Computed values

tetragonal PbGe (I-4m2), with the lattice vectors of PbSn by PBE+SOC => mean density of states in a window of roughly ±0.2 eV centred on EF 0.688 states/eV per atom, ⟨vF⟩ 8.964 10⁵ m/s
orthorhombic MgSn3 (Cmmm), with the lattice vectors of MgIn3 by PBEsol (remark: doubtful: the k-mesh, or the interpolation on it, may be too coarse) => mean density of states in a window of roughly ±0.2 eV centred on EF 0.526 states/eV per atom, ⟨vF⟩ 8.740 10⁵ m/s